Formula & Space group & Method & net magnetic moment μ [μB/atom] \\
\hline
NbRuSr$_{2}$O$_{6}$ & P4/mmm & PW91 & 0.1 \\
EuClI & Pnma & PBE+U & 2.3 \\
FeCdLi$_{2}$O$_{3}$ & P4$_{2}$/mnm & PBE+U & 0.0 \\
BiNdNa$_{2}$Sb & P4/nmm & PBEsol & 0.7 \\